Calculated properties

SiCl3N(CH3)2 adsorbed on Si-terminated TiSi(210) (axes b < c < a) by r2SCAN+rVV10//rev-vdW-DF2 (remark: the same calculation in rev-vdW-DF2 missed its lab check on binding energies) => Gibbs adsorption energy within the harmonic approximation at 200 °C and 10 Pa 0.44 eV, Gibbs adsorption energy within the harmonic approximation at 300 °C and 10 Pa 0.70 eV, Gibbs adsorption energy within the harmonic approximation at 400 °C and 10 Pa 0.97 eV
surface-bound CH3Br on (10-11)-oriented hexagonal MoSi2 with silicon termination by optB88-vdW//rev-vdW-DF2 (remark: the same calculation in rev-vdW-DF2 missed its lab check) => adsorption energy (negative values indicate binding) -0.46 eV, ΔE_form with CH4, HBr and H2 gases as the energy reference 0.27 eV
beta-SiC, C-site vacancy, 3C polytype, charge +1, spin 1/2, about Cs symmetry, nucleus: Si with 3 C at 1.86 to 1.90 Å, 3.04 Å from the atom with the most spin by PBEsol on HSE06 geometries (remark: not a gapped ground state in this method; the isotropic part lacks core polarization) => ²⁹Si Fermi contact term -44.8 MHz, ²⁹Si dipolar hyperfine coupling T (A∥ = a_iso + 2T) -6.23 MHz
beta-Si3N4 (0001) with 6.0 OH and 6.0 NH groups per nm², reaction O-H* + RuCpEt(CO)2 → O-RuEt(CO)2* + CpH (RuCpEt(CO)2 = dicarbonyl(cyclopentadienyl)(ethyl)ruthenium), 1.50 nm² supercell, gas pressure 10 Pa by transition-state theory on HSE06-D3(BJ)//r2SCAN+rVV10 (remark: r2SCAN+rVV10 missed its lab check on sticking probabilities; the slab has a lower form; with estimated vibrations) => log10 of the forward rate constant from the adsorbed state (s⁻¹) at 250 °C -2.7
2H-MoTe2 (P63/mmc) doped on the Te site to P/(P + Te) = 6.25% (1.6×10²¹ cm⁻³), bulk layered compound, periodic impurities in the neutral charge state, lattice vectors from r2SCAN+rVV10 before doping, SOC off by TASK on r2SCAN+rVV10 geometries (remark: not checked against measurements; its carriers are neither clearly free nor bound) => ΔE_CBM (doped minus undoped, host cores aligned) 0.090 eV, Bloch spectral weight of the CB edge 90 %, proportion of the CBM wavefunction residing on P 0.5 %
a 4-layer stack of WS2 in AbA CaC AbA BcB stacking, sites lettered from the bottom, anions in capitals by optB86b-vdW (remark: not checked against measurements) => vdW gap d_vdW between layers 1 and 2 from the bottom (atomic plane to atomic plane) 3.068 angstrom, vdW gap d_vdW between layers 2 and 3 from the bottom (atomic plane to atomic plane) 3.065 angstrom, vdW gap d_vdW between layers 3 and 4 from the bottom (atomic plane to atomic plane) 3.067 angstrom
NiSi2/Al0.75Sc0.25N/NiSi2 stack in short circuit ((0001)-oriented wurtzite film, Si-terminated (111) electrodes), 8 cation planes thick, ordered alloy with zigzag chains of the rarer cation, fluorite-type NiSi2 strained to fit the film, abrupt single-domain model by r2SCAN+rVV10 (remark: the same calculation in HSE06 missed its lab check) => electron SBH at the interface on the tail side of the polarization vector 2.18 eV, conduction-band offset from the electrode Fermi level (P toward the interface) 2.10 eV, hole barrier height for polarization directed away from the interface 1.87 eV, Φp (P pointing toward the interface) 1.95 eV
Ru (P63/mmc), Ag on Ru's site at the I1 stacking fault on (0001) by PBEsol on r2SCAN geometries (remark: not checked against measurements; the reference site may not be converged) => ΔE_seg (site adjacent to the fault plane, nearest position, negative = segregation favored) -0.430 eV
a-SiO2 (4.1 OH/nm²), etch step (*O)SiF3 + COF2(g) → *OCOF + SiF4(g) (COF2 breaking the last Si-O back bond; once the site has reacted with 2 HF), reacting Si initially has nearest neighbors F at 1.56, 1.57 and 1.57 Å and O at 1.60 Å and loses its bond to the one at 1.60 Å, 1.45 nm² cell by r2SCAN+rVV10 (remark: one patch of a glass that a learned potential made; one site of one small amorphous model; the surface is metastable, as it has a lower form) => newly formed O–C bond distance in the product state 1.30 angstrom
otherwise H-covered Si(110), band of the Si-H stretch of SiH bonded to Si (one mode per cell) at the reacting site after the step SiH2CH3* → SiH* + CH4(g) (at two bonded surface atoms (Si-SiH2CH3 and Si-H)), 1.3 nm² cell by r2SCAN+rVV10 (remark: the product may have lower forms) => ⟨d⟩ of the stretching bonds 1.523 angstrom, longitudinal Cartesian force constant between the bonded atoms 14.2 eV/Å²
the gas-phase ligand exchange HfF4 + SiH2Cl2 → HfClF3 + SiH2ClF by transition-state theory with Eckart tunneling on PBE0-D3(BJ)//ωB97X-D3(BJ) (remark: not checked against measurements) => log10 rate constant (cm3 molecule-1 s-1, 100 °C, high-P limit) -18.8, log10 rate constant (cm3 molecule-1 s-1, 200 °C, high-P limit) -17.9, log10 rate constant (cm3 molecule-1 s-1, 300 °C, high-P limit) -17.2, log10 rate constant (cm3 molecule-1 s-1, 400 °C, high-P limit) -16.7
Al(CH3)3F* + RhF5* → Al(CH3)2F* + Rh(CH3)F5* on Rh(111) by optB88-vdW//rev-vdW-DF2 (remark: the same calculation in rev-vdW-DF2 missed its lab check; a bond is so stretched that an adsorbate may be little more than its pieces; a pose with a barely broken bond is lower; only an estimate, as no saddle converged; further bonds break past the saddle) => ETS − EIS, with the reactants adsorbed separately as the initial state 0.69 eV
La_Hf–V_O complex at the 180° (100) domain wall in orthorhombic Pca2_1 HfO2, with the tetragonal pattern reversed and the polar layers in register, charge +1, defect at (0, 0, 0) and (0.25, -0.25, 0.25) of the non-polar parent's cell, 3-fold O site, one defect per 51 Å² of wall by r2SCAN+rVV10 (remark: not checked against measurements; the defect's form is only metastable; uncorrected for its images' field, which can attract the wall) => absolute value of the defect energy difference between the two domains 0.012 eV
gas-phase reaction SiH3N(C(CH3)(NCH3))(CH3) → HMe-amd + SiH2, HMe-amd: N,N'-dimethylacetamidine by ωB97M-V//PBE0-D3(BJ) (remark: not checked against measurements) => enthalpy of reaction at 298 K 269.7 kJ mol⁻¹
F-terminated α-Al2O3(0001) (15.3 F/nm²), reaction Al* + 3 F* + CH4(g) → Al vacancy + AlF2(CH3)(g) + HF(g) at a top Al atom (originally bonded to 3 O and 3 F), simulation cell with a 1.37 nm² cross-section parallel to the surface by ωB97M-V//r2SCAN+rVV10 (remark: r2SCAN+rVV10 missed its lab check on which materials etch) => energy of the overall reaction per atom removed 6.36 eV
CuAl2 (I4/mcm), substitutional-interstitial Ti-F pair (Ti on the Al site), theta-phase crystal structure, 96 atomic sites per supercell by r²SCAN (remark: not checked against measurements; the interaction reaches far, so further shells and periodic images may matter) => maximum binding energy among the configurations examined (attraction positive) 0.184 eV
HCl(a) → Cl(a) + H(a) on the Mo(110) surface predosed with carbon to a coverage of 5.3 atoms/nm², 1.12 nm² of surface per periodic cell by rev-vdW-DF2 (remark: this method missed its lab check on clean surfaces' barriers; the layer has a lower arrangement that the search missed; any barrier to entering the layer is left out; the saddle is mainly another motion than the bond's breaking) => apparent activation energy relative to the gas-phase reactant -0.33 eV
SiCl3* on Si-terminated TaSi2(10-12) by optB88-vdW//rev-vdW-DF2 (remark: the same calculation in rev-vdW-DF2 missed its lab check) => ΔE_form with HCl, SiH4 and H2 gases as the energy reference -3.39 eV
gas-phase dissociative ionization e⁻ + PGMEA → CH3CHOC(O)CH3 + CH2OMe⁺ + 2 e⁻, parent molecule: 1-methoxy-2-propyl acetate by r2SCAN-D4//ωB97X-D3(BJ) => thermodynamic threshold energy at 0 K 10.34 eV
B-doped 4H-SiC (P6₃mc, 3.0×10²¹ cm⁻³, 6.25% of C sites substituted), periodic supercell, dopant charge state q = 0, k site next to 4 Si, undoped r2SCAN cell parameters, site point group 3m, SOC not included by r²SCAN (remark: not checked against measurements; another form is close in energy, and other methods may prefer it; its carriers are neither clearly free nor bound) => ΔE_CBM (doped minus undoped, host cores aligned) 0.155 eV, Bloch spectral weight of the CB edge 98 %, proportion of the CBM wavefunction residing on B 2.2 %, Ec(minority spin) − Ec(majority spin) 0.018 eV
gas-phase dissociation BMe2(OCH2CF3) → BMe2 + OCH2CF3 by ωB97M-V//ωB97X-D3(BJ) (remark: not checked against measurements) => ΔE_diss(0 K) 5.94 eV
a-InGaZnO (In:Ga:Zn = 1:3:2), O atom (bonded to 2 Ga and 1 Zn; 3.24 Å from the defect) at an O vacancy holding one H (charge +1; as H on metal; the missing O was bonded to 1 In, 1 Ga and 1 Zn; nearest metals Zn at 1.8 Å, In at 2.2 Å, Ga at 2.7 Å, Zn at 3.3 Å and Zn at 3.7 Å) by r²SCAN (remark: not checked against measurements; a learned potential made the glass; without the cell's charged background, about 0.2 eV higher per unit of positive charge; with the core hole its sign may differ) => O 1s binding energy shift without final-state effects, relative to the O average in the defect-free film 0.07 eV, initial-state O 1s core-level binding energy shift relative to the same atom in the defect-free structure 0.04 eV
SiH3OC(CF3)(CHC(CF3)(O))* → SiH2OC(CF3)(CHC(CF3)(O))* + H* on Ir(211) by optB88-vdW//rev-vdW-DF2 (remark: not checked against measurements; a pose with a barely broken bond is lower) => reaction energy with each species adsorbed separately -1.64 eV
gas-phase reaction MoOF4 + cyclo[OSiH2OSiH2] → MoO(OSiH2OSiH2F)F3, second reactant: a molecular model of a siloxane ring of two Si; surface modeled: silica by transition-state theory with Eckart tunneling on PW6B95-D3(BJ)//ωB97X-D3(BJ) (remark: not checked against measurements; overstated, as the saddle lies below the reactants) => log10 rate constant (cm3 molecule-1 s-1, 100 °C, high-P limit) -10.5, log10 rate constant (cm3 molecule-1 s-1, 200 °C, high-P limit) -11.3, log10 rate constant (cm3 molecule-1 s-1, 300 °C, high-P limit) -11.8, log10 rate constant (cm3 molecule-1 s-1, 400 °C, high-P limit) -12.1